| Formula | Space group | Functional | Cell volume per atom [Å³ per atom] |
|---|---|---|---|
| rhombohedral InGa4AlN6 | R3 | PBEsol | 11.8 |
| orthorhombic Na5LiS6 | Amm2 | WC | 21.5 |